Be₂Ru(101̄0) surface (P6₃/mmc, hexagonal) (film 7.5 angstroms in thickness) was studied in LDA (remark: doubtful: it includes the strain energy of another functional's geometry), where its surface energy per unit area equals 3.5 J/m².
Within BLYP, rubidium metavanadate(010) surface (Pbcm, orthorhombic) (film 22.6 angstroms in thickness) (remark: doubtful: it includes the strain energy of another functional's geometry) is found to have a surface energy per unit area of 0.1 J/m².
Within PET-OMat-S (machine-learned potential), the (100) surface of Pt2PdNi6 (P42/mnm) (3.8 Å film) is found to have a surface energy per unit area of 2.2 J/m².
Within HSE06, Fe₈N(101) surface (I4/mmm, tetragonal) (film 16.5 angstroms in thickness) (remark: doubtful: it includes the strain energy of another functional's geometry) is found to have a surface energy per unit area of 2.3 J/m².
Within rev-vdW-DF2, LiAuH₂(112̄0) surface (R3̄m, rhombohedral) (film 7.8 angstroms in thickness) (remark: doubtful: it includes the strain energy of another functional's geometry) is found to have a surface energy per unit area of 0.5 J/m².
Within PET-OMat-S (machine-learned potential), Mg₃CuAl₃Ge₂(101̄0) surface (P6̄2m, hexagonal) (film 11.6 angstroms in thickness) is found to have a surface energy per unit area of 0.8 J/m².
Nb₈Ir(110) surface (I4/mmm, tetragonal) (film 13.7 angstroms in thickness) was studied in HSE12s (remark: doubtful: it includes the strain energy of another functional's geometry), where its surface energy per unit area equals 2.7 J/m².
Within GGA-PBEsol, Ag₄In(0001) surface (R3̄m, rhombohedral) (film 11.7 angstroms in thickness) is found to have a surface energy per unit area of 1.1 J/m².
The (110) surface of HfNb2CN2 (I4mm) (8.9 Å film) was studied in GGA-PBEsol, where its surface energy per unit area equals 1.7 J/m².
Within HSE06, the (11-20) surface of Rb2NaIrBr6 (P-3m1) (11.0 Å film) is found to have a surface energy per unit area of 0.1 J/m².
The (110) surface of CdZnO2 (Cmc21) (9.1 Å film) was studied in HSE06 (remark: doubtful: the cells may differ in a second way, such as a distortion that only some of them made, so their differences needn't come from the stated change), where its surface energy per unit area equals 0.8 J/m².
CaZnP(100) surface (C2/m, monoclinic) (film 9.6 angstroms in thickness) was studied in GGA-PBEsol, where its surface energy per unit area equals 1.1 J/m².
The (110) surface of NaAgC2 (P4/mmm) (10.5 Å film) was studied in r²SCAN, where its surface energy per unit area equals 0.2 J/m².
Within HSE12s, the (100) surface of LaAg2Zn2 (I4/mmm) (8.5 Å film) (remark: doubtful: it includes the strain energy of another functional's geometry) is found to have a surface energy per unit area of 0.8 J/m².
Within GGA-PBEsol, LaYSbO₂(100) surface (I4mm, tetragonal) (film 9.8 angstroms in thickness) is found to have a surface energy per unit area of 0.9 J/m².
Within HISS, AlB2-type thorium disilicide(112̄0) surface (film 12.3 angstroms in thickness) (remark: doubtful: it includes the strain energy of another functional's geometry) is found to have a surface energy per unit area of 0.9 J/m².
Within r²SCAN, the (010) surface of Sr2Ir2CuSi3 (Amm2) (6.3 Å film) is found to have a surface energy per unit area of 1.4 J/m².
MnCoO₄(110) surface (Imma, orthorhombic) (film 8.0 angstroms in thickness) was studied in MACE-MPA-0 (machine-learned potential), where its surface energy per unit area equals 0.9 J/m².
Within EAM (force field), the (001) surface of Zr8Au (I4/mmm) (6.3 Å film) is found to have a surface energy per unit area of 1.3 J/m².
NbNi₄Al₅(110) surface (P4/mmm, tetragonal) (film 8.1 angstroms in thickness) was studied in GGA-PBEsol, where its surface energy per unit area equals 1.9 J/m².
Ba₆Au₂Al(100) surface (Fmmm, orthorhombic) (film 11.4 angstroms in thickness) was studied in GGA-PBEsol, where its surface energy per unit area equals 0.4 J/m².
The (100) surface of TaPt2Ni (Pmmn) (11.0 Å film) was studied in r²SCAN, where its surface energy per unit area equals 2.2 J/m².
Within MACE-MPA-0 (machine-learned potential), the (100) surface of Sc4Ru3Fe (I4/mmm) (11.2 Å film) is found to have a surface energy per unit area of 1.7 J/m².
PdZrSb₂(100) surface (P4/nmm, tetragonal) (film 8.5 angstroms in thickness) was studied in r²SCAN+SOC (remark: doubtful: it includes the strain energy of another functional's geometry), where its surface energy per unit area equals 1.0 J/m².